(112̄0) TlCdSbBr₆ surface (#149), t_film = 14.3 Å; r2SCAN+rVV10; computed energy gap: 3.08 eV
(001) Ti₄VN₄ surface (#87), t_film = 6.3 Å; DFT-HSE06; computed energy gap: 0.00 eV
YScAl₂O₆ (#31); DFT-r2SCAN; incompressibility: 219 GPa
InAlSb2 (Cm), (010) surface, 8.4 Å film; DFT-PBEsol; computed energy gap: 0.00 eV
(101̄0) ordered CaMg₁.₅Zn₀.₅ surface (#194), t_film = 5.3 Å; DFT-r2SCAN; computed energy gap: 0.00 eV
U₂N₂S (#164), neutral uranium vacancy (V_{U}), cell size N_atoms = 30; DFT-HSE06; total spin moment m_s of the cell: 18 μB; maximum site-projected spin moment: 1.577 μB
(101̄0) Zr₂In surface (#194), t_film = 8.7 Å; r2SCAN+rVV10+SOC; γ_surf: 2.02 J m⁻²
RhNiCu2Al4 (C2), Fe substituting for Ni, 1 in 4; DFT-r2SCAN; a: 5.885 Å; b-axis lattice constant: 11.72 Å; unit-cell edge length c: 2.954 Å; avg. dopant–NN distance (8 neighbors): 2.499 Å; relative variation of the volume per atom: 0.227 %
HfSnS₂Te₂ (#164), neutral tin-on-tellurium antisite (Sn_{Te}), 24-atom host supercell, chemical potentials taken from the elemental phases; optB88-vdW (remark: doubtful: it includes the strain energy of another functional's geometry); formation enthalpy: 2.02 eV
NaBa3P (P63/mmc); DFT-r2SCAN; mass density: 2.816 g/cm^3; average nearest-neighbor distance: 3.393 Å; a: 8.965 Å; unit-cell edge length c: 7.895 Å; mean P–neighbor distance (6 nearest neighbors): 3.119 Å
TaNbWSi₆ (#42), neutral tantalum-on-silicon antisite (Ta_{Si}) (next to 1 Nb, 5 Si, 1 Ta and 3 W), cell size N_atoms = 27; rev-vdW-DF2; N(E) within ~0.4 eV of E_F: 0.311 states/eV per atom
Ti₃Nb₃Ta₂C₆ (#6); r2SCAN+SOC; N(E) within ~0.4 eV of E_F: 0.385 states/eV per atom
Pt₃Ga, (101) slab, about 9 Å thick, with palladium in place of the outermost platinum; DFT-r2SCAN; computed energy gap: 0.00 eV
TiNbVIr, (110) film, about 13 Å thick; DFT-r2SCAN; computed energy gap: 0.00 eV
(010) ordered Ba₁.₅Sr₁.₅Mg surface (#71), t_film = 8.9 Å; SG4 (remark: doubtful: it includes the strain energy of another functional's geometry); γ_surf: 0.42 J m⁻²
HfWO5 (Pm), neutral O vacancy (site 5 of 10), 28-atom cell; DFT-PBEsol (remark: doubtful: the moment doesn't fit the electron count, so bands are partly filled on this k-mesh); total spin moment m_s of the cell: 1.486 μB; maximum site-projected spin moment: 0.623 μB